Computed values

r²SCAN run on Cs8HgIn10 (P4/nnc) finished: average volume per atom = 48.0 Å³ per atom